Formula; Symmetry; System; Theory; Remark; Result
HBr-mediated Ga–P bond scission in the GaP model cluster Ga(OH)2(H2O)-PH2 in water; -; reactants plus 3 explicit H2O, preformed etchant complex conc. 1 M, incoming group attaches to the metal first; LC-ωPBE-D3(BJ)/SMD//B3LYP-D4; "this method missed its lab check; includes the metal's uptake of water; the metal may hold too few waters"; "ΔG of the reactant complex vs. separated reactants (25 °C) -24.7 kJ mol⁻¹; Gibbs free energy change at 25 °C from the separated reactants to transition state 1 (Ga-Br bond-forming step) -6.2 kJ mol⁻¹; relative Gibbs energy of intermediate 1 (bond intact, new group other than H2O on the metal center, 25 °C, separated reactants = 0) -49.6 kJ mol⁻¹; Gibbs free energy of TS2 (3 H transfers) relative to the separated reactants at 25 °C 11.5 kJ mol⁻¹; relative free energy of the bond-intact second intermediate bearing a new non-aqua ligand on the metal (25 °C, sum of isolated reactants set to zero) -30.7 kJ mol⁻¹; free energy of the product complex with respect to the isolated reactants at 25 °C -46.4 kJ mol⁻¹"
InGaZnO4 (amorphous, 6.9 surface OH per nm²); -; "surface In atom (bonded to 4 O, and to Cl of the adsorbate; 1.4 Å below the adsorbate-free surface's top heavy atom) beside intact adsorbed InCl3, θ = 0.86 nm⁻²"; r²SCAN on r²SCAN+rVV10 geometries; "one small patch, and a learned potential made the glass; the surface is metastable, as it has a lower form; partly dissociated, with a bond stretched by over 18%; a bond of the surface opens"; "ground-state Bader charge of In 1.90 e; Bader charge on core-ionised In, counting the hole's positive charge 2.32 e"
a-SiO2 with an OH site density of 4.1 sites/nm²; -; "reaction O-[C8H11O2Si]* + Hf(NMe2)4 → O-Hf(NMe2)3* + [C8H11O2Si]NMe2 (Hf(NMe2)4 = tetrakis(dimethylamido)hafnium) at a full inhibitor layer of trimethoxy(phenyl)silane (bound by SiPh(OMe)3 + H* → SiC8H11O2* + CH4O; 2.1 per nm²), less one molecule per cell,, 1.45 nm² surface unit cell, gas-phase pressure of 10 Pa"; transition-state theory on r²SCAN+rVV10; "not checked against measurements; from a constrained structure, not a true saddle; one patch of a glass that a learned potential made; the reference layer relaxed to a lower form; the slab has a lower form; with estimated vibrations"; "log₁₀ of the Arrhenius prefactor for the surface reaction starting from the adsorbed state, in s⁻¹, at 250 °C 10.8; log10(k/s⁻¹) from the adsorbed state at 250 °C 0.8"
Ti(NH2)(HI)I2* dissociation into Ti(NH2)I2* and HI* on the N/Ti-terminated TiN(100) surface; -; -; rev-vdW-DF2; "this method missed its lab check; a bond is so stretched that an adsorbate may be little more than its pieces; the path may not begin at the reactant's pose"; Ea from the adsorbed reactant 0.13 eV
gas-phase dissociative ionization e⁻ + SiEtCl3 → SiEtCl2⁺ + Cl + 2 e⁻; -; -; ωB97M-V//ωB97X-D3(BJ); not checked against measurements; thermodynamic energy threshold E_thr at 0 K 11.91 eV
diamond cubic Si; Fd-3m; B on Si's site next to N on Si's site, in its lowest form at each charge; DFT-r2SCAN; -; "lowest principal value of the force dipole tensor at defect charge q = -1, Fermi level at the top of the valence band (positive when it dilates the crystal) -25.9 eV; middle principal elastic dipole moment at charge -1, Fermi level at VBM (sign convention: positive expands the crystal) -25.9 eV; maximum eigenvalue of the elastic dipole tensor Pij for q = -1 and EF = E_VBM (positive = expansive) -4.6 eV"
amorphous In-Ga-Zn-O (In:Ga:Zn = 1:1:4); -; "Zn atom (bonded to 4 O; 3.84 Å from the defect) at an O vacancy holding two H (charge 0; as two H on metals; the missing O was bonded to 1 Ga and 2 Zn; nearest metals Zn at 1.8 Å, Zn at 1.9 Å, Ga at 2.4 Å, Zn at 3.3 Å and Ga at 3.3 Å)"; DFT-r2SCAN; "not checked against measurements; a learned potential made the glass; with the core hole its sign may differ"; "Zn 1s BE shift (initial state only) vs. mean Zn BE of the defect-free film 0.26 eV; initial-state Zn 1s core-level binding energy shift relative to the same atom in the defect-free structure -0.06 eV"
loss of one Cl atom from adsorbed NbCl2 to the surface, forming NbCl* and Cl*, on Si-terminated NbSi2(10-12); -; -; harmonic transition-state theory on r²SCAN+rVV10//rev-vdW-DF2; "the same calculation in rev-vdW-DF2 missed its lab check on barriers; the surface itself rearranges; the saddle has no imaginary mode on a rigid slab"; "log10 of the forward rate constant in s⁻¹ at 200 °C 10.8; log10 of the forward rate constant in s⁻¹ at 300 °C 11.3; log10 of the forward rate constant in s⁻¹ at 400 °C 11.6"
O3 adsorbed on H-terminated Ge(100)-(2×1) with one H per dimer atom; -; coverage 0.78 per nm², reacted: O3H (with H from the surface, on Ge); HSE06-D3//r²SCAN+rVV10; "not checked against measurements; other products may be lower"; reactive adsorption energy E_ads vs. gas-phase adsorbate (more negative = stronger binding) -2.92 eV
wurtzite Al0.67Sc0.33N doped with 33.3% Ga on the cation sites; -; zero stress, one Sc16Al16Ga16N48 SQS supercell, coherent switching path through the planar layered-hexagonal structure; DFT-PBEsol; not checked against measurements; "barrier height for polarization switching 121.6 meV per formula unit; reaction energy of polarization switching, E_final − E_initial, without dopant rearrangement 0.5 meV per formula unit"
2H-WSe2 (P63/mmc) substitutionally doped with niobium to 6.7×10²⁰ cm⁻³ (4.17% of the tungsten sites); -; layered bulk, neutral dopants in a periodic supercell, undoped r2SCAN+rVV10 lattice parameters, without SOC; HSE06 on r²SCAN+rVV10 geometries; this method missed its lab check; calculated doped-minus-undoped band gap difference using the host-like band edges -0.072 eV
(Ga, Cl)-codoped TiO2 in the α-PbO2 structure (1 Ga_Ti + 1 Cl_O in 8 f.u.); -; energetically preferred among sampled configurations, mechanically free; DFT-PBEsol; "the same calculation in r2SCAN+rVV10 missed its lab check; these methods wrongly put other TiO2 phases below rutile; the α-PbO2-type cell's phonons weren't tested"; ΔE vs. rutile 10.7 meV per formula unit
gaseous Ni(MeCp); -; name: (methylcyclopentadienyl)nickel; binary-encounter-Bethe (BEB) theory on Hartree-Fock orbitals with an ωB97M-V threshold; "not checked against measurements; Hartree-Fock's electronic state may differ from DFT's"; "maximum of the total ionization cross section σ_ion(E) for electron collisions 17.0 Å²; incident electron energy at maximum ionization cross section 80 eV"
bare Mo(110); -; reaction AlMe2(OiPr) → AlMe2* + OiPr* (AlMe2(OiPr) = isopropoxodimethylaluminium), 1.12 nm² cell, gas at 10 Pa; transition-state theory on optB88-vdW//r²SCAN+rVV10; "r2SCAN+rVV10 missed its lab check on sticking probabilities; a lower path may exist; other bonds change too; with estimated vibrations"; log10(k/s⁻¹) from the adsorbed state at 250 °C 7.6
(CH3)2NNH2 adsorbed on the Ir(111) surface precovered with 9.7 × 10^14 F atoms/cm²; -; supercell area of 1.03 nm²; optB88-vdW//rev-vdW-DF2; the same calculation in rev-vdW-DF2 missed its lab check on clean surfaces; "adsorption energy (negative values indicate binding) -3.90 eV; E_ads − E_ads(clean surface), positive if weaker -2.07 eV"
monoclinic HfO2; P21/c; interstitial Cu, net spin 1 μB at charge +2 and 0 μB at charge +1; HISS; "the host also self-traps holes; such values missed their lab check"; "vertical transition energy for radiative hole capture, initial charge state +1 0.94 eV; vertical absorption energy for exciting a valence band electron to the defect at charge +2 4.56 eV"
bare α-Al2O3(0001); -; "N atom (bonded to 2 C and Si, and to Al of the surface; one of 2 alike) of intact adsorbed SiH2(NEt2)2, coverage 0.73 per nm²"; PBEsol ΔSCF on r²SCAN+rVV10 geometries; "its lab check passed, but had no case like this; partly dissociated, with a bond stretched by over 18%"; EB(N 1s) (adsorbate-free surface E_vac = 0, calibrated to one experimental line) 403.58 eV
Al0.67Sc0.33N with 16.7% cation-site In doping in the layered-hexagonal (h-BN-type) phase, layers held planar; -; unstressed, disorder represented by a single Al24Sc16In8N48 quasirandom cell; DFT (LDA); not checked against measurements; ΔE vs. wurtzite (B4) 86.2 meV per formula unit
La-substituted polar orthorhombic HfO2 with La on 6.25% of cation sites and 1.56% of the O sites vacant to compensate it; -; (111) growth plane, +2% biaxial strain, disorder represented by a single quasi-random Hf30La2O63 supercell; DFT-PBEsol; not checked against measurements; "average low-frequency dielectric constant at constant strain 27.0; εzz^S (static, z along the film normal) 25.1; mean optical dielectric constant 5.09; εaa(0) at fixed strain, a being the long axis 22.6; κ along b (static, fixed strain) 28.4; static k value along the polar c axis at fixed strain 29.9"
RuSi; Pm-3m; -; PBEsol + non-self-consistent spin-orbit coupling on rescaled r²SCAN geometries; not checked against measurements; bulk ballistic conductance per unit area along [1-10] at 300 K 0.431 ×10¹⁵ S/m²
(001) slab of Hf0.5Zr0.5O2 in the polar orthorhombic Pca2_1 phase between the VO2 faces of shorted SrVO3(001) electrodes; -; 8 cation planes thick, ordered alloy, cubic perovskite SrVO3 strained to fit the film, abrupt single-domain model, polarization counted from cubic fluorite; PBEsol with a finer k-mesh on r²SCAN+rVV10 geometries; "the same calculation in r2SCAN+rVV10 missed its lab check; the electrode is strained by up to 6.8%; an electrode reconstructed; sensitive to spin; includes any change in the interface's bonding"; n-type Schottky barrier for P away from the electrode relative to P toward it -0.07 eV
amorphous In-Zn oxide (In:Zn = 5:1); -; "In atom (bonded to 5 O; 2.03 Å from the defect) at an O vacancy (charge 0; the missing O was bonded to 4 In; nearest metals In at 2.0 Å, In at 2.1 Å, In at 2.3 Å, In at 2.4 Å and In at 3.5 Å)"; DFT-r2SCAN; "such values missed their lab check, which had only other elements; a learned potential made the glass; it may ionize in a larger cell"; "QCC C_Q for In-115 235 MHz; asymmetry parameter η of the electric field gradient tensor 0.19"
amorphous WO3 with 4.1 OH per nm² (a model of tungsten's native oxide); -; bis(ethylcyclopentadienyl)ruthenium adsorbed, 1.46 nm² cell; HSE06-D3(BJ)//r²SCAN+rVV10; "not checked against measurements; one patch of a glass that a learned potential made"; molecular adsorption energy (negative if bound) -1.25 eV
SiH3N(C(CH3)(NCH3))(CH3) adsorbed on Si-terminated IrSi(011) (axes b < a < c); -; -; detailed balance with unit sticking on r²SCAN+rVV10//rev-vdW-DF2; "the same calculation in rev-vdW-DF2 missed its lab check on binding energies; some starts fell apart, so it may be short-lived"; "base-10 logarithm of the desorption rate constant in s⁻¹ at 200 °C -2.0; base-10 logarithm of the desorption rate constant in s⁻¹ at 300 °C 1.6; base-10 logarithm of the desorption rate constant in s⁻¹ at 400 °C 4.1"